Calculated properties

The (010) face of BiSb$_3$S$_2$Te$_4$ in Cm, no. 8 (6.3 Å thick) was studied in PET-OMAD-S (machine-learned potential) (remark: doubtful: the cells may differ in a second way, such as a distortion that only some of them made, so their differences needn't come from the stated change), where its surface energy equals 0.41 J/m².
The (001) face of Pb$_4$Pt in Ccce, no. 68 (10.0 Å thick) was studied in MACE-MPA-0 (machine-learned potential), where its surface energy equals 0.45 J/m².